DFT results

| formula | symmetry | method | ε∞ (isotropic average) | n∞ (orientational average) | optical anisotropy Δn (ne − no) |
|---|---|---|---|---|---|
| Ca₃SrTa₂O₉ | P6₃/m | r2SCAN+D3(BJ) | 3.408 | 1.846 | -0.122 |